Formula  Symmetry  Functional  Result
CsTl₂U₃S₈ (cesium thallium uranium sulfide)  Cm, #8  r2SCAN+rVV10  Bader volume averaged over Cs sites 39.4 Å^3; Bader volume averaged over Tl sites 36.7 Å^3; Bader volume averaged over U sites 19.5 Å^3; Bader volume averaged over S sites 32.8 Å^3
Sc₄CoZn intermetallic  C2/c, #15  r2SCAN  avg. Bader charge (Sc) 1.20 e; avg. Bader charge (Co) -2.47 e; avg. Bader charge (Zn) -2.33 e